Simulation summary

| Formula | System | Functional | Remark | Result |
|---|---|---|---|---|
| amorphous SiO2 with 4.1 OH per nm² | etch step (*O)2SiF(OH) + HCl(g) → (*O)SiClF(OH) + *OH (HCl breaking the Si-O back bond), at a site where one Si atom starts bonded to F at 1.59, O at 1.59, O at 1.61, O at 1.63 Å, 1.45 nm² cell | transition-state theory on rev-vdW-DF2//r2SCAN+rVV10 | r2SCAN+rVV10 missed its lab check on barriers; one patch of a glass that a learned potential made; one site of one small amorphous model; the reference surface relaxed to a lower form; the surface is metastable, as it has a lower form | log10(rate/s⁻¹) per free site, from the gas at 1 Torr and 25 °C -14.9; log10(rate/s⁻¹) per free site, from the gas at 1 Torr and 250 °C -7.6; log10(rate/s⁻¹) per free site, from the gas at 1 Torr and 600 °C -3.7; log10 of the kinetic constant in s⁻¹ for the adsorbed molecule passing over the barrier at 25 °C -12.2; log10 of the kinetic constant in s⁻¹ for the adsorbed molecule passing over the barrier at 250 °C -1.7; log10 of the kinetic constant in s⁻¹ for the adsorbed molecule passing over the barrier at 600 °C 3.8 |
| hydrogen-covered silicon (001)-2×1 surface containing nonrebonded SB steps | reaction PH3(g) + H* → PH2* + H2(g) (exchange with a surface group; the two bonds swap partners) at a surface Si atom at a step's edge, 4.73 nm² cell | transition-state theory on ωB97M-V//r2SCAN+rVV10 with a CCSD(T) cluster correction | not checked against measurements | log10(rate/s⁻¹) per free site from the gas at 1 Torr, 400 °C -15.1; log10(rate/s⁻¹) per free site from the gas at 1 Torr, 600 °C -11.0; log10(rate/s⁻¹) per free site from the gas at 1 Torr, 800 °C -8.3; log10(rate/s⁻¹) per free site from the gas at 1 Torr, 1000 °C -6.5; log10[k(400 °C)/s⁻¹], starting from the adsorbed state -7.9 |